Computed values

FeSn (C2/m) was studied in r²SCAN, where its stiffness coefficient c44 equals 49.1 GPa, its stiffness coefficient c55 equals 50.2 GPa, its stiffness coefficient c66 equals 44.2 GPa, its stiffness coefficient c15 equals -1.1 GPa, its stiffness coefficient c25 equals 23.8 GPa and its stiffness coefficient c35 equals -1.2 GPa.

Zr7Ca2O16 (R-3, rhombohedral) was studied in r²SCAN, where its ΔE(VB1–VB2) equals 0.18 eV.

Mg2Ga (P-62c) was studied in r²SCAN, where its g(EF) equals 0.29 per eV per atom.

Within r²SCAN+rVV10, Ag2BaTe2Se6 (P-1, triclinic) is found to have a zz component of the Te electric-field-gradient tensor in its principal axis system of -8.76 ×10²¹ V/m² and an asymmetry parameter of the electric field gradient at Te of 0.11.

Within r²SCAN, the 197Au Mössbauer spectrum of Co2AuS4 (Fd-3m) is found to have a QS(Au) of 0.00 mm/s.

Within r²SCAN+rVV10, BeCaKCl5 (C2/c, monoclinic) is found to have an average QTAIM charge of K of 0.88 e, an average QTAIM charge of Ca of 1.60 e, an average QTAIM charge of Be of 1.73 e and an average QTAIM charge of Cl of -0.84 e.

Within HSE06, nickel(II) hexafluoroantimonate (P-1, triclinic) is found to have a theoretical direct gap Eg^dir of 5.84 eV and a bandgap calculated with spin–orbit coupling (SOC) of 5.83 eV.

Within r²SCAN, RhCa4N (C2/c, monoclinic) is found to have a 4d-projected electron count per Rh site in the occupied bands of 9.1, a DOS-weighted average of E − EF over occupied Rh 4d states of -1.64 eV, a 2p-projected electron count per N site in the occupied bands of 4.9 and a DOS-weighted average of E − EF over occupied N 2p states of -2.26 eV.

Within r²SCAN+rVV10, Co3PtSe8 (C2/m) is found to have a wavelength of the dip in R(λ) of 650 nm and a R_min at the reflectivity dip of 45 %.

gallium monoxide (Immm, orthorhombic) was studied in r²SCAN, where its electron effective mass me* along the c direction equals 0.24 m_0, its electron effective mass me* along the b direction equals 0.34 m_0 and its electron effective mass me* along the a direction equals 0.36 m_0.

Within r²SCAN, Zn5Ir2 (C2/c, monoclinic) is found to have an enthalpy of formation of -0.24 eV atom⁻¹.

Within r²SCAN, AuCuPtPd (P4mm, tetragonal) is found to have an enthalpy of formation of -0.10 eV atom⁻¹.

BiAg2F5 (Pnma, orthorhombic) was studied in r²SCAN, where its average QTAIM charge of Ag equals 0.80 e, its average QTAIM charge of Bi equals 2.24 e and its average QTAIM charge of F equals -0.77 e.

PdNiMg2Ge2 (Ibam, orthorhombic) was studied in HSE06, where its theoretical bandgap equals 0.00 eV.

TiZr12Mg3 (P4/mmm, tetragonal) was studied in r²SCAN, where its volume per atom equals 22.4 Å3/atom.

Within r²SCAN, Ag3YCa (Cmcm, orthorhombic) is found to have a 450 nm reflectance of 57 %, a 550 nm reflectance of 68 %, a 633 nm reflectance of 73 % and a 650 nm reflectance of 74 %.

MnAg2Cl6 (R-3, rhombohedral) was studied in r²SCAN+U+rVV10, where its m* of holes parallel to the (001) plane equals 2.5 m_0 and its m*h,∥c equals 4.7 m_0.

Ac3LaCs4S8 (R-3m, rhombohedral) was studied in r²SCAN+rVV10, where its bandgap calculated with spin–orbit coupling (SOC) equals 2.81 eV.

Within r²SCAN, Pd3Au2Ga8 (Cmmm) is found to have a nearest-neighbour Au–Ga distance of 2.57 Å and a nearest-neighbour Pd–Ga distance of 2.60 Å.

Within r²SCAN, ZrCr2 (I41/amd) is found to have a mean Zr Bader volume of 16.2 Å^3 and a mean Cr Bader volume of 16.9 Å^3.

ZnPt5Mn2 (Pbam, orthorhombic) was studied in r²SCAN, where its g(EF) equals 0.39 per eV per atom.

ZnNd2BaO5 (I4/mcm, tetragonal) was studied in r²SCAN, where its ΔE(VB1–VB2) equals 0.00 eV.

HfMnLi2S4 (P2/m, monoclinic) was studied in r²SCAN, where its energy above the ground-state hull equals 33 meV per atom, its cohesion energy equals 4.62 eV atom⁻¹, its theoretical density equals 4.40 g/cc and its E_form (SOC) equals -1.550 eV atom⁻¹.

Within r²SCAN, SnPt2Mg8 (C2/m, monoclinic) is found to have a stiffness coefficient c11 of 72.3 GPa, a stiffness coefficient c12 of 33.9 GPa, a stiffness coefficient c13 of 40.1 GPa, a stiffness coefficient c22 of 119 GPa, a stiffness coefficient c23 of 50.9 GPa and a stiffness coefficient c33 of 98.1 GPa.

Within r²SCAN, Sn3Cu2Y2 (Cmcm, orthorhombic) is found to have an unscreened Drude plasma energy of 2.79 eV, a lowest bare plasma energy over all polarisations of 1.94 eV, a position of the lowest plasmon resonance of 13.87 eV, an αs (opaque sample) of 46 %, a daylight transmission at 10 nm thickness of 21 % and a hyperbolic bandwidth of 0.00 eV.

NiCuAg2F6 (P21/c, monoclinic) was studied in r²SCAN+U, where its ratio of bulk modulus to shear modulus equals 3.32, its vl equals 4.38 km/s, its transverse elastic wave velocity vt equals 2.03 km/s, its mean sound velocity vm equals 2.29 km/s, its Debye temperature TD equals 295 K and its minimum lattice thermal conductivity equals 0.88 W/(m·K).

Within r²SCAN, SnPd14Cr (P4/mmm, tetragonal) is found to have a zz component of the Cr electric-field-gradient tensor in its principal axis system of 1.11 ×10²¹ V/m², an asymmetry parameter of the electric field gradient at Cr of 0.00, an absolute value of the nuclear quadrupole coupling constant of chromium of 4.01 MHz, a highest NQR transition frequency for Cr of 2.01 MHz, a zz component of the Sn electric-field-gradient tensor in its principal axis system of -1.86 ×10²¹ V/m² and an asymmetry parameter of the electric field gradient at Sn of 0.00.

Within r²SCAN+rVV10, Ba4SbPCl2 (P2/m) is found to have a zz component of the Sb electric-field-gradient tensor in its principal axis system of 5.65 ×10²¹ V/m², an asymmetry parameter of the electric field gradient at Sb of 0.27, an absolute value of the nuclear quadrupole coupling constant of antimony of 74.2 MHz, a highest NQR transition frequency for Sb of 21.9 MHz, a zz component of the P electric-field-gradient tensor in its principal axis system of 1.50 ×10²¹ V/m² and an asymmetry parameter of the electric field gradient at P of 0.37.

RhCuAgO4 (Imma, orthorhombic) was studied in r²SCAN+U, where its Ag 4d projected DOS at the Fermi level (states/eV per Ag atom) equals 0.39, its Cu 3d projected DOS at the Fermi level (states/eV per Cu atom) equals 0.12, its Rh 4d projected DOS at the Fermi level (states/eV per Rh atom) equals 1.12 and its O 2p projected DOS at the Fermi level (states/eV per O atom) equals 0.34.

AlPdZr (P-62c, hexagonal) was studied in r²SCAN, where its modulus of rigidity equals 61.6 GPa, its tensile modulus equals 162 GPa, its Poisson's ratio ν equals 0.31, its theoretical density equals 7.03 g/cc, its inverse volume compressibility equals 145 GPa and its universal anisotropic index equals 0.74.

Within r²SCAN, NaPd3O4 (Pm-3n) is found to have a modulus of rigidity of 61.5 GPa, a tensile modulus of 166 GPa, a Poisson's ratio ν of 0.35, a theoretical density of 7.42 g/cc, an inverse volume compressibility of 187 GPa and a universal anisotropic index of 0.36.

UH2I2Cl2 (C2/m, monoclinic) was studied in r²SCAN+rVV10 shifted to the HSE06 gap, where its n(0) equals 1.87, its electronic contribution to the dielectric constant equals 3.49, its optical constant n at 589 nm equals 1.92, its long-wavelength birefringence equals 0.109, its birefringence at 589 nm equals 0.142 and its νd equals 19.